Computed values

Within scalar-relativistic Hartree-Fock, an isolated neutral Os–Au atom pair (lowest-energy electronic solution found, classical scattering integral over the repulsive part of the pair potential, energy as ECM) (remark: not checked against measurements) is found to have a momentum-transport cross section for collisions at 100 eV of 5.67 Å², a momentum-transport cross section for collisions at 300 eV of 3.74 Å², a momentum-transport cross section for collisions at 1000 eV of 2.26 Å² and a momentum-transport cross section for collisions at 3000 eV of 1.33 Å².

Within scalar-relativistic MP2, an isolated neutral K–As atom pair (lowest-energy electronic solution found, classical scattering integral over the repulsive part of the pair potential, energy as ECM) (remark: not checked against measurements) is found to have a momentum-transport cross section for collisions at 100 eV of 3.90 Å², a momentum-transport cross section for collisions at 300 eV of 2.28 Å² and a momentum-transport cross section for collisions at 1000 eV of 1.11 Å².

Within scalar-relativistic MP2, an isolated neutral C–Mo atom pair (lowest-energy electronic solution found, classical scattering integral over the repulsive part of the pair potential, energy as ECM) (remark: not checked against measurements) is found to have a momentum-transport cross section for collisions at 100 eV of 2.41 Å², a momentum-transport cross section for collisions at 300 eV of 1.45 Å², a momentum-transport cross section for collisions at 1000 eV of 0.678 Å² and a momentum-transport cross section for collisions at 3000 eV of 0.297 Å².

an isolated neutral Sb–Lu atom pair (lowest-energy electronic solution found, classical scattering integral over the repulsive part of the pair potential, energy as ECM) was studied in scalar-relativistic MP2 (remark: not checked against measurements), where its momentum-transport cross section for collisions at 100 eV equals 5.56 Å².

an isolated neutral P–Pd atom pair (lowest-energy electronic solution found, classical scattering integral over the repulsive part of the pair potential, energy as ECM) was studied in scalar-relativistic CCSD(T) (remark: not checked against measurements), where its momentum-transport cross section for collisions at 100 eV equals 3.61 Å², its momentum-transport cross section for collisions at 300 eV equals 2.30 Å², its momentum-transport cross section for collisions at 1000 eV equals 1.19 Å² and its momentum-transport cross section for collisions at 3000 eV equals 0.575 Å².

Within scalar-relativistic MP2, an isolated neutral O–Mn atom pair (lowest-energy electronic solution found, classical scattering integral over the repulsive part of the pair potential, energy as ECM) (remark: not checked against measurements) is found to have a momentum-transport cross section for collisions at 100 eV of 1.93 Å², a momentum-transport cross section for collisions at 300 eV of 1.15 Å², a momentum-transport cross section for collisions at 1000 eV of 0.582 Å² and a momentum-transport cross section for collisions at 3000 eV of 0.247 Å².

an isolated neutral Cl–Ti atom pair (lowest-energy electronic solution found, classical scattering integral over the repulsive part of the pair potential, energy as ECM) was studied in scalar-relativistic r2SCAN (remark: not checked against measurements), where its momentum-transport cross section for collisions at 100 eV equals 3.28 Å², its momentum-transport cross section for collisions at 300 eV equals 1.93 Å², its momentum-transport cross section for collisions at 1000 eV equals 0.915 Å² and its momentum-transport cross section for collisions at 3000 eV equals 0.406 Å².

an isolated neutral Mo–Re atom pair (lowest-energy electronic solution found, classical scattering integral over the repulsive part of the pair potential, energy as ECM) was studied in scalar-relativistic CCSD(T) (remark: not checked against measurements), where its momentum-transport cross section for collisions at 100 eV equals 4.67 Å², its momentum-transport cross section for collisions at 300 eV equals 3.21 Å², its momentum-transport cross section for collisions at 1000 eV equals 1.93 Å² and its momentum-transport cross section for collisions at 3000 eV equals 1.08 Å².

an isolated neutral He–Ge atom pair (lowest-energy electronic solution found, classical scattering integral over the repulsive part of the pair potential, energy as ECM) was studied in scalar-relativistic CCSD(T) (remark: not checked against measurements), where its momentum-transport cross section for collisions at 100 eV equals 1.34 Å², its momentum-transport cross section for collisions at 300 eV equals 0.635 Å², its momentum-transport cross section for collisions at 1000 eV equals 0.240 Å² and its momentum-transport cross section for collisions at 3000 eV equals 0.0871 Å².

Within scalar-relativistic Hartree-Fock, an isolated neutral B–Ga atom pair (lowest-energy electronic solution found, classical scattering integral over the repulsive part of the pair potential, energy as ECM) (remark: not checked against measurements) is found to have a momentum-transport cross section for collisions at 100 eV of 2.04 Å², a momentum-transport cross section for collisions at 300 eV of 1.08 Å², a momentum-transport cross section for collisions at 1000 eV of 0.487 Å² and a momentum-transport cross section for collisions at 3000 eV of 0.193 Å².

an isolated pair of neutral Li and Ba atoms (lowest electronic state found, classical scattering by the repulsive part of the potential, by centre-of-mass energy) was studied in scalar-relativistic Hartree-Fock (remark: not checked against measurements), where its momentum-transport cross section for collisions at 100 eV equals 2.59 Å², its momentum-transport cross section for collisions at 300 eV equals 1.30 Å², its momentum-transport cross section for collisions at 1000 eV equals 0.536 Å² and its momentum-transport cross section for collisions at 3000 eV equals 0.210 Å².

Within scalar-relativistic PBE0, an isolated neutral Mg–Te atom pair (lowest-energy electronic solution found, classical scattering integral over the repulsive part of the pair potential, energy as ECM) (remark: not checked against measurements; the basis may hold a barely bound electron too tightly) is found to have a momentum-transport cross section for collisions at 3000 eV of 0.544 Å².

an isolated neutral Pb–Bi atom pair (lowest-energy electronic solution found, classical scattering integral over the repulsive part of the pair potential, energy as ECM) was studied in scalar-relativistic Hartree-Fock (remark: not checked against measurements), where its momentum-transport cross section for collisions at 100 eV equals 6.52 Å², its momentum-transport cross section for collisions at 300 eV equals 4.37 Å², its momentum-transport cross section for collisions at 1000 eV equals 2.60 Å² and its momentum-transport cross section for collisions at 3000 eV equals 1.48 Å².

Within scalar-relativistic LDA, an isolated O⁰–O⁰ atom pair (lowest-energy electronic solution found, classical scattering integral over the repulsive part of the pair potential, energy as ECM) (remark: not checked against measurements; the basis may hold a barely bound electron too tightly) is found to have a momentum-transport cross section for collisions at 100 eV of 1.20 Å², a momentum-transport cross section for collisions at 300 eV of 0.690 Å², a momentum-transport cross section for collisions at 1000 eV of 0.293 Å² and a momentum-transport cross section for collisions at 3000 eV of 0.100 Å².

Within scalar-relativistic ωB97M-V, an isolated neutral Mn–Sn atom pair (lowest-energy electronic solution found, classical scattering integral over the repulsive part of the pair potential, energy as ECM) (remark: not checked against measurements) is found to have a momentum-transport cross section for collisions at 100 eV of 4.54 Å², a momentum-transport cross section for collisions at 300 eV of 2.77 Å², a momentum-transport cross section for collisions at 1000 eV of 1.45 Å² and a momentum-transport cross section for collisions at 3000 eV of 0.769 Å².

an isolated pair of neutral Rh and Re atoms (lowest electronic state found, classical scattering by the repulsive part of the potential, by centre-of-mass energy) was studied in scalar-relativistic MP2 (remark: not checked against measurements; less sure, as one determinant describes the pair poorly; far from CCSD(T), as second order isn't enough), where its momentum-transport cross section for collisions at 100 eV equals 4.82 Å².

Within scalar-relativistic r2SCAN, an isolated neutral N–Zn atom pair (lowest-energy electronic solution found, classical scattering integral over the repulsive part of the pair potential, energy as ECM) (remark: not checked against measurements) is found to have a momentum-transport cross section for collisions at 100 eV of 2.14 Å², a momentum-transport cross section for collisions at 300 eV of 1.19 Å², a momentum-transport cross section for collisions at 1000 eV of 0.579 Å² and a momentum-transport cross section for collisions at 3000 eV of 0.250 Å².

an isolated neutral H–Pb atom pair (lowest-energy electronic solution found, classical scattering integral over the repulsive part of the pair potential, energy as ECM) was studied in scalar-relativistic Hartree-Fock (remark: not checked against measurements), where its momentum-transport cross section for collisions at 100 eV equals 1.30 Å², its momentum-transport cross section for collisions at 300 eV equals 0.635 Å², its momentum-transport cross section for collisions at 1000 eV equals 0.246 Å² and its momentum-transport cross section for collisions at 3000 eV equals 0.0896 Å².

an isolated neutral Si–W atom pair (lowest-energy electronic solution found, classical scattering integral over the repulsive part of the pair potential, energy as ECM) was studied in scalar-relativistic r2SCAN (remark: not checked against measurements), where its momentum-transport cross section for collisions at 100 eV equals 3.93 Å², its momentum-transport cross section for collisions at 300 eV equals 2.42 Å², its momentum-transport cross section for collisions at 1000 eV equals 1.25 Å² and its momentum-transport cross section for collisions at 3000 eV equals 0.636 Å².

Within scalar-relativistic Hartree-Fock, an isolated neutral H–V atom pair (lowest-energy electronic solution found, classical scattering integral over the repulsive part of the pair potential, energy as ECM) (remark: not checked against measurements) is found to have a momentum-transport cross section for collisions at 100 eV of 0.800 Å², a momentum-transport cross section for collisions at 300 eV of 0.357 Å², a momentum-transport cross section for collisions at 1000 eV of 0.114 Å² and a momentum-transport cross section for collisions at 3000 eV of 0.0309 Å².

an isolated neutral Se–Re atom pair (lowest-energy electronic solution found, classical scattering integral over the repulsive part of the pair potential, energy as ECM) was studied in scalar-relativistic ωB97M-V (remark: not checked against measurements), where its momentum-transport cross section for collisions at 100 eV equals 4.79 Å², its momentum-transport cross section for collisions at 300 eV equals 3.10 Å², its momentum-transport cross section for collisions at 1000 eV equals 1.74 Å² and its momentum-transport cross section for collisions at 3000 eV equals 0.975 Å².

an isolated pair of neutral Ti and La atoms (lowest electronic state found, classical scattering by the repulsive part of the potential, by centre-of-mass energy) was studied in scalar-relativistic r2SCAN (remark: not checked against measurements), where its momentum-transport cross section for collisions at 100 eV equals 4.47 Å², its momentum-transport cross section for collisions at 300 eV equals 2.79 Å², its momentum-transport cross section for collisions at 1000 eV equals 1.46 Å² and its momentum-transport cross section for collisions at 3000 eV equals 0.763 Å².

an isolated neutral As–Lu atom pair (lowest-energy electronic solution found, classical scattering integral over the repulsive part of the pair potential, energy as ECM) was studied in scalar-relativistic LDA (remark: not checked against measurements), where its momentum-transport cross section for collisions at 100 eV equals 4.57 Å², its momentum-transport cross section for collisions at 300 eV equals 2.94 Å², its momentum-transport cross section for collisions at 1000 eV equals 1.66 Å² and its momentum-transport cross section for collisions at 3000 eV equals 0.935 Å².

an isolated Mo⁰–Mo⁰ atom pair (lowest-energy electronic solution found, classical scattering integral over the repulsive part of the pair potential, energy as ECM) was studied in scalar-relativistic ωB97M-V (remark: not checked against measurements), where its momentum-transport cross section for collisions at 100 eV equals 4.33 Å², its momentum-transport cross section for collisions at 300 eV equals 2.95 Å², its momentum-transport cross section for collisions at 1000 eV equals 1.74 Å² and its momentum-transport cross section for collisions at 3000 eV equals 0.917 Å².